* CaAl2Si2-type BaMg2As2, (11-20) surface plane, 13.4 Å film: TASK theoretical bandgap 2.45 eV
* barium iridium rhodium phosphide (BaIrRhP2) (I-4m2), (100) surface plane, 3.9 Å film: r²SCAN theoretical bandgap 0.00 eV
* beryllium cadmium zinc telluride (BeCdZnTe3) (P3m1), (11-20) surface plane, 6.4 Å film: HSE12 theoretical bandgap 2.57 eV
* WRu2 (I41/amd), (001) surface, 5.9 Å film: HSE06 theoretical bandgap 0.00 eV
* vacancy-ordered double perovskite Cs2HfBr6: HSE06 theoretical bandgap 4.51 eV
* GaSBr (Pmn21): HISS+SOC theoretical bandgap 3.88 eV
* La2IrPd (P4/mmm), (110) surface, 7.6 Å film: HSEsol theoretical bandgap 0.00 eV
* intermetallic Ca3Mg2Al7, (100) film, about 14 Å thick (on the ordered crystal's own axes), with Sn for the outermost Al: HSE06 theoretical bandgap 0.00 eV
* Zr3Fe2Au (P4/mmm): HSE06 theoretical bandgap 0.00 eV
* magnesium cadmium mercury telluride (Mg2Cd2HgTe5) (Imm2), (100) surface plane, 9.2 Å film: WC theoretical bandgap 1.62 eV
* intermetallic Ag2In3 (C2/m): optB88-vdW (remark: doubtful: it relaxed to a cell whose proportions differ from the given one's by over 8%) theoretical bandgap 0.00 eV
* barium silver fluoride (BaAgF6) (R-3m): v2-sregTM theoretical bandgap 0.00 eV